First-principles data

With r2SCAN+rVV10, we obtain for SbSCl₉ in #12 an electron m* (∥ b) of 0.61 mₑ, an effective mass of electrons at an angle of 2° to the crystallographic c axis of 0.80 mₑ and a CB effective mass m_e* at 2° from the a* direction of 1.2 mₑ.

Calculations on CrH₂P₃O₁₀·2H₂O in #13 with r2SCAN+U+rVV10 yield an electron effective mass along c of 14 mₑ and an electron m* (∥ b) of 15 mₑ.

With r2SCAN, we obtain for TcMg₂LiN₄ in #31 an effective mass of electrons along the crystallographic a axis of 1.3 mₑ, an electron effective mass along c of 1.9 mₑ and an electron m* (∥ b) of 4.5 mₑ.

With r2SCAN+rVV10, we obtain for MoMnSe₄ in #187 an effective mass of conduction electrons within the a–b plane of 1.6 mₑ and an electron effective mass along c of 2.2 mₑ.

Calculations on Sn₂PaNa₃S₆ in #12 with r2SCAN yield an electron effective mass m_e* at 19° from a of 46 mₑ.

Calculations on Pr₂CeNa₃S₆ in #12 with r2SCAN+rVV10 yield a conduction-band effective mass at 4° from the normal to the (001) plane of 0.67 mₑ and a conduction-band effective mass normal to that direction of 0.62 mₑ.

With r2SCAN+rVV10, we obtain for C4H8Cd3N6O10S2 in P21/c an effective mass of electrons at an angle of 6° to the crystallographic c axis of 0.49 mₑ, an electron m* (∥ b) of 0.72 mₑ and a CB effective mass m_e* at 6° from the a* direction of 0.74 mₑ.

With r2SCAN+rVV10, we obtain for OsAgNaBr₆ in #163 an effective mass of conduction electrons within the a–b plane of 5.3 mₑ and an electron effective mass along c of 48 mₑ.

Calculations on C₁₁H₁₂F₃NO₂ in #4 with r2SCAN+rVV10 yield an electron m* (∥ b) of 2.2 mₑ and a conduction-band effective mass at 4° from the normal to the (001) plane of 28 mₑ.

Calculations on MoGdBa₂O₆ in #12 with r2SCAN+U yield an effective mass of electrons along the crystallographic a axis of 0.53 mₑ and a conduction-band effective mass normal to the (001) plane of 0.56 mₑ.

With r2SCAN+U+rVV10, we obtain for MnPb₂Cl₆ in #136 an effective mass of conduction electrons within the a–b plane of 2.6 mₑ and an electron effective mass along c of 0.94 mₑ.

With r2SCAN, we obtain for Sr₂ZnO₆H₆ in #14 an electron effective mass m_e* at 8° from a of 0.41 mₑ and a conduction-band effective mass normal to that direction of 0.42 mₑ.

Calculations on Sr₂GeF₈ in #12 with r2SCAN yield an electron m* (∥ b) of 0.55 mₑ, an effective mass of electrons at an angle of 27° to [101] of 0.67 mₑ and an effective mass of electrons at an angle of 14° to [101̄] of 0.93 mₑ.

Calculations on TbCaCsCl₆ in #149 with r2SCAN+rVV10 yield an effective mass of conduction electrons within the a–b plane of 4.4 mₑ and an electron effective mass along c of 9.4 mₑ.

Calculations on AlCsH₅As₃O₁₂ in #9 with r2SCAN yield a conduction-band effective mass along the bc-plane normal of 0.46 mₑ, an electron effective mass along c of 0.51 mₑ and an electron m* (∥ b) of 0.52 mₑ.

Calculations on Rb2Ag(CO3)2 in C2/m with r2SCAN yield an electron m* (∥ b) of 0.20 mₑ.